Simulation summary

DFT-PBEsol run on MnFe3CoPd2Ni [C2/m] finished: mean bond length at the Fe site for 12-fold coordination = 2.584 Å, mean bond length at the Mn site for 12-fold coordination = 2.584 Å
HISS run on (11-20) PtNi2Cu3 surface [P3m1], 6.5-Å-thick slab finished: DOS near EF (about ±0.2 eV) = 0.238 states/eV per atom, near-EF spin polarization = -7.96 %, maximum spin magnetic moment on a single atom = 1.011 μ_B
BEEF-vdW run on (100) Hf2MoZn2 surface [Cmmm], 3.6-Å-thick slab finished: DOS near EF (about ±0.2 eV) = 1.198 states/eV per atom
DFT-r2SCAN run on Co6Ni7Cu [P3m1], Zn replacing Co (ZnCo) (site 1 of 6), with 16.7% zinc finished: lattice parameter a = 2.483 Å, lattice constant c = 28.33 Å, ⟨dNN⟩ (dopant site, 12-fold coordination) = 2.503 Å, lattice volume change on a per-atom basis = 1.316 %
HSE12 run on K2YO6I [Fm-3m] finished: theoretical VBM–CBM gap = 4.97 eV
DFT-PBEsol run on RbKSe5 [Cm], (010) surface, 12.6 Å film finished: IP = 4.44 eV
DFT-HSE06 run on BaCa2Au2 [I4/mmm], Cu replacing Au (CuAu), 1 out of 10 finished: DOS near EF (about ±0.4 eV) = 0.575 states/eV per atom
DFT-PBEsol run on (100) Cu2GeSeTe2 surface [Imm2], 8.5-Å-thick slab finished: specific surface energy = 0.41 J/m²
DFT-r2SCAN run on diiron trioxide [R-3c], Sb replacing Fe (SbFe), 1 out of 16 (remark: doubtful: the cells may be in different spin or electronic states, so their differences needn't come from the stated change) finished: substitution energy = -6.48 eV
DFT-r2SCAN run on Cu5Sb [C2/m], Bi replacing Sb (BiSb), 1 out of 6 finished: substitution energy = 0.78 eV
DFT-HSE06 run on (110) ordered Cs0.2Rb0.8Br surface [I4/mmm], 13.9-Å-thick slab finished: theoretical VBM–CBM gap = 5.25 eV
DFT-r2SCAN run on (010) Pb4SnS4Se surface [Imm2], 8.9-Å-thick slab finished: theoretical VBM–CBM gap = 0.94 eV
DFT-HSE06 run on In5P3S3 [Pm], Tl replacing In (TlIn) (next to 1 P and 3 S), 1 out of 15 finished: theoretical maximum gap around the Fermi energy = 1.641 eV, theoretical occupied-unoccupied gap = 1.641 eV
r2SCAN+D3(BJ) run on In2Sb2SeTe5 [Cm], neutral vacancy on the Te sublattice (VTe) (site 3 of 5), supercell size: 30 atoms, reference: pure elements finished: energy of formation = 1.46 eV
DFT-HSE06 run on V3PtN [Pm-3m] finished: DOS near EF (about ±0.4 eV) = 0.648 states/eV per atom
DFT-PBEsol run on Mg2Hg4Se3Te3 [P1], neutral vacancy on the Hg sublattice (VHg) (site 3 of 4), supercell size: 36 atoms, reference: pure elements (remark: doubtful) finished: energy of formation = 1.75 eV
DFT-r2SCAN run on Mg2Pt [I4/mcm], (101) surface, 6.3 Å film (remark: doubtful) finished: DOS near EF (about ±0.2 eV) = 0.383 states/eV per atom
DFT-PBEsol run on Cs5AgO2Te [P4/mmm], neutral vacancy on the Ag sublattice (VAg), 36-site supercell finished: net μ_spin per cell = 1 μ_B, maximum spin magnetic moment on a single atom = 0.263 μ_B
HISS+SOC run on (001) lanthanum scandium oxide surface [P21/m], 6.4-Å-thick slab finished: EA = 1.43 eV
Hartree-Fock run on cristobalite-like GeSe2 [I-42d], Re substituting for Ge, 1 in 10 finished: net μ_spin per cell = 1 μ_B, maximum spin magnetic moment on a single atom = 1.175 μ_B
DFT-PBEsol run on V2Cr2GaSe8 [Imm2] finished: net magnetic moment μ = 0.38 Bohr magnetons per atom
WC run on (110) MnAgAl2 surface [P4/mmm], 9.8-Å-thick slab (remark: doubtful) finished: DOS near EF (about ±0.2 eV) = 0.478 states/eV per atom, near-EF spin polarization = -15.36 %
SevenNet-0 (machine-learned potential) run on Na2LaBiTe4 [P2/m], neutral interstitial Bi (Bi_i), supercell size: 32 atoms, reference: pure elements (remark: doubtful) finished: energy of formation = 1.25 eV
PET-OMat-S (machine-learned potential) run on Nb3S4 [P63/m], Ni substituting for Nb, 1 in 12 finished: substitution energy = 2.09 eV
DFT-PBEsol run on MoNi2 [P6/mmm] finished: theoretical VBM–CBM gap = 0.00 eV
DFT-HSE06 run on BaCu2O2 [I41/amd] finished: theoretical VBM–CBM gap = 2.68 eV
DFT (LDA) run on GaAl3AsP2Bi [Cm] finished: volume = 23.1 Å³ per atom
MACE-MPA-0 (machine-learned potential) run on Ce4Rh12Si [Im-3m], neutral antisite Si on the Rh sublattice (SiRh) (12-fold site), supercell size: 34 atoms, reference: pure elements finished: energy of formation = -0.39 eV
DFT-r2SCAN run on RuTlOCl4 [C2/m] finished: DOS near EF (about ±0.2 eV) = 0.353 states/eV per atom
r2SCAN+SOC run on CdSn4Se5 [I4/mmm] finished: volume = 26.7 Å³ per atom
DFT-HSE06 run on CsB3H3 [Fm-3m], neutral vacancy on the B sublattice (VB), supercell size: 28 atoms, reference: pure elements (remark: doubtful: it includes the strain energy of another functional's geometry) finished: energy of formation = 3.20 eV
DFT-PBEsol run on SrCoSeO6 [P312], neutral H interstitial defect (H_i), 27-site supercell finished: DOS near EF (about ±0.4 eV) = 0.382 states/eV per atom, near-EF spin polarization = -59.23 %, net μ_spin per cell = 2 μ_B, maximum spin magnetic moment on a single atom = 0.524 μ_B